Computed values

According to PBE, LiAgCl2 in P4/mmm has a V/N of 20.7 Å3/atom. According to PBEsol, SrSn2Si2 in P-3m1 has a density of 4.873 g cm⁻³, a nearest-neighbor distance averaged over all atoms of 2.783 Å, a unit cell dimension a of 4.703 Å, a c-axis length of 6.781 Å and an average distance from the Sn site to its 4 nearest neighbors of 2.749 Å. At the r2SCAN level, stannite-type Cu2FeSnSe4 (+1.5% biaxial strain in the (001) plane, other dimensions held) shows a density of electronic states g(E) within roughly 0.4 eV on either side of the Fermi level of 0.265 states/eV per atom and a maximum spin magnetic moment on a single atom of 3.226 μ_B. According to WC, ordered K0.5Rb1.5NiO2 in Amm2 (-1.2% biaxial strain in the (001) plane) has a maximum spin magnetic moment on a single atom of 1.186 μ_B. According to HSE06@PBE, SrZnTe2 in P3m1 (at 0.5 GPa) has a calculated smallest direct gap of 1.490 eV. According to WC, Ni5Zn2Al3 in P4/mmm (+2% biaxial strain in the (100) plane, other dimensions held) has a density of electronic states g(E) within roughly 0.2 eV on either side of the Fermi level of 0.519 states/eV per atom. At the LDA level, SnSi3O8 in R3m shows an electron effective mass of 0.77 mₑ. According to PET-OMat-S (machine-learned potential), Hf4ZrN5 in R-3m has a G_VRH of 135.1 GPa, an E_VRH of 343.0 GPa, a c11 of 419.3 GPa, a c12 of 150.2 GPa, a c13 of 178.2 GPa and a c33 of 385.0 GPa. At the PBE+D3(BJ) level, B2NP in C2/m (at 1.5 GPa) shows a unit cell dimension a of 13.81 Å, a cell length b of 2.814 Å, a c-axis length of 5.025 Å, a density of 2.409 g cm⁻³, a nearest-neighbor distance averaged over all atoms of 1.555 Å and a distance from nitrogen to the closest atom in its first coordination shell of 1.451 Å. According to PBEsol, Sr2SnRuO6 in I4/m has a density of electronic states g(E) within roughly 0.2 eV on either side of the Fermi level of 0.497 states/eV per atom, an electron spin polarization in an energy window around E_F of -99.51 % and a maximum spin magnetic moment on a single atom of 1.373 μ_B. At the HSEsol level, LiNbO3-type MnTiO3 shows a calculated bandgap energy of 3.05 eV. According to PET-MAD-S 1.6 (machine-learned potential), Sn2NF4Cl in Pmmm has a minimum optical phonon frequency ω_min at the Γ point (imaginary modes negative) of -257.3 1/cm. At the BLYP level, KBiO2 in R-3m (at 7.5 GPa) shows a calculated bandgap energy of 1.09 eV. At the r²SCAN+D3(BJ) level, Se3Cl2 in P2_1/c shows a calculated smallest direct gap of 1.856 eV. According to PBEsol, a 2D form of ordered W0.5Mo0.5O3 (+2.4% biaxial strain in its plane) (remark: doubtful) has an average in-plane stress σ_2D (+ tensile, − compressive) of 4.159 N/m. At the PBE level, Hf2ZrSe4Te2 in C2/m (+1.5% biaxial strain in the (100) plane) shows a calculated bandgap energy of 0.00 eV.